Calculations on the V$_{Ge}$–F$_{O}$ center in tetragonal GeO$_{2}$ (charge -2, spin 1/2, about Cs symmetry, nucleus: Ge with 6 O at 1.86 to 1.91 Å, 1.91 Å from the atom with the most spin) with PBEsol on HSE06 geometries yield an e²qQ/h of ⁷³Ge of 9.91 MHz and a spin density integrated over the atom's Voronoi cell of -0.006 electrons.

With r²SCAN on HSE06 geometries, we obtain for the F$_{i}$–Ge$_{Si}$ center in quartz (SiO$_{2}$) (space group P3$_{2}$21) (charge 0, spin 1/2, about C1 symmetry, nucleus: Ge with 4 O at 1.72 to 1.97 Å and 1 F at 1.82 Å, part of the defect, 1.97 Å from the atom with the most spin) (remark: HSE06, which gave the structure, may spread the hole too far) an e²qQ/h of ⁷³Ge of -35.4 MHz and a spin density integrated over the atom's Voronoi cell of -0.010 electrons.